The neutral B interstitial (B$_\text{i}$) in half-Heusler LaPtBi (F-43m, No. 216) (24-atom cell, from the pure elements) was studied in MACE-MPA-0 (machine-learned potential), where its defect formation enthalpy ΔH$_f$ equals 2.94 eV.
A neutral missing In atom (VIn) (site 2 of 2) in In$_2$GaAl$_3$N$_6$ (Cm, No. 8) (36-atom cell, from the pure elements) was studied in MACE-MPA-0+D3(BJ) (machine-learned potential), where its defect formation enthalpy ΔH$_f$ equals 5.49 eV.
Within rev-vdW-DF2, a neutral Te vacancy (next to 6 Ge) in GaGe2SbTe5 (P3m1) (36-atom cell, from the pure elements) is found to have a defect formation enthalpy ΔH$_f$ of 1.38 eV.
Within PBE, a neutral missing In atom (VIn) in InNa$_3$O$_2$ (Pmmm, No. 47) (24-atom cell, from the pure elements) is found to have a defect formation enthalpy ΔH$_f$ of 0.49 eV.
Within PBEsol, a neutral missing F atom (VF) in NaAuF$_4$ (I4/mcm, No. 140) (24-atom cell, from the pure elements) (remark: doubtful: it includes the strain energy of another functional's geometry) is found to have a defect formation enthalpy ΔH$_f$ of 3.11 eV.
Within PBEsol, a neutral missing Cl atom (VCl) in Sr$_2$NCl (R-3m, No. 166) (under +1% of biaxial strain in the (0001) plane, 28-atom cell, from the pure elements) is found to have a defect formation enthalpy ΔH$_f$ of 4.46 eV.
A neutral missing Sb atom (VSb) in AlSb (P3m1, No. 156) (under -0.75% of biaxial strain in the (0001) plane, 36-atom cell, Al-rich) was studied in PBEsol (remark: doubtful), where its defect formation enthalpy ΔH$_f$ equals 2.99 eV.
Within SevenNet-l3i5 (machine-learned potential), a neutral Si interstitial in Ni2Si (Fm-3m) (24-atom cell, Ni-rich) is found to have a defect formation enthalpy ΔH$_f$ of 1.13 eV.
The neutral H interstitial (H$_\text{i}$) in ScF$_3$ (Pm-3m, No. 221) (32-atom cell, Sc-rich) was studied in PBEsol, where its defect formation enthalpy ΔH$_f$ equals 2.32 eV.
A neutral H interstitial in MgZnO2 (P3m1) (under -1.5% of biaxial strain in the (0001) plane, 36-atom cell, from the pure elements) was studied in PBEsol, where its defect formation enthalpy ΔH$_f$ equals 1.64 eV.
A neutral missing Sn atom (VSn) in SnSi$_2$Ge$_3$ (P3m1, No. 156) (24-atom cell, from the pure elements) was studied in PBE (remark: doubtful: it includes the strain energy of another functional's geometry), where its defect formation enthalpy ΔH$_f$ equals 0.98 eV.
Within r2SCAN, a neutral N vacancy (site 3 of 6) in AlGaB4N6 (Pm) (24-atom cell, from the pure elements) is found to have a defect formation enthalpy ΔH$_f$ of 2.77 eV.
A neutral missing Bi atom (VBi) in a sheet of BiSbSe$_3$ (35-atom cell, from the pure elements) was studied in PBEsol, where its defect formation enthalpy ΔH$_f$ equals 2.97 eV.
Within PBEsol, a neutral S-on-Cd antisite defect (SCd) in CdHgSTe (P3m1, No. 156) (36-atom cell, from the pure elements) (remark: doubtful) is found to have a defect formation enthalpy ΔH$_f$ of 2.33 eV.
A neutral Ca-on-Pt antisite defect (CaPt) in CaPtO$_3$ (Cmcm, No. 63) (30-atom cell, from the pure elements) was studied in r2SCAN (remark: doubtful: it includes the strain energy of another functional's geometry), where its defect formation enthalpy ΔH$_f$ equals -2.71 eV.
Within PBE+D3(BJ), a neutral missing O atom (VO) (next to 1 Ge and 2 Sn) in SnGeO$_4$ (Cmmm, No. 65) (24-atom cell, from the pure elements) (remark: doubtful: it includes the strain energy of another functional's geometry) is found to have a defect formation enthalpy ΔH$_f$ of 3.40 eV.